Computed values

HfNi2Si2 [I4/mmm], Li substituting for Si, 25% Li by PBEsol => D(E) averaged from about 0.4 eV below to about 0.4 eV above EF 0.635 states/eV per atom
LiNaTe [Pnma], phosphorus substitutional on tellurium, 1 in 8 by TASK => net spin magnetisation per cell 0.998 μ_B, largest single-site spin moment (m_max) 0.319 μ_B